Simulation summary

| Crystal | Case | Theory | Remark | Stable charge state at the VBM of amorphous InGaZnO₄ [e] | Stable defect charge for the Fermi level at the bottom of the conduction band of amorphous InGaZnO₄ [e] |
|---|---|---|---|---|---|
| oxygen vacancy near the a-SiO₂/a-InGaZnO₄ interface (model 2) | at a depth of 3.2 Å in amorphous InGaZnO₄ from interface 1 | HISS | one site in one model; shallow levels aren't counted; a nearby site is lower; a lower state of another sort isn't counted; a lower structure may be missing | 2 | 0.00 |